compound; symmetry; case; method; E_f [eV]
yttrium palladium antimonide YPd4Sb2; P4_2/mnm, #136; neutral Sb-site vacancy, 28-atom cell, from the pure elements; r2SCAN; 1.94
NiAl7; Fm-3m; neutral Ni vacancy, 64-atom cell, Al-rich; r2SCAN; 0.54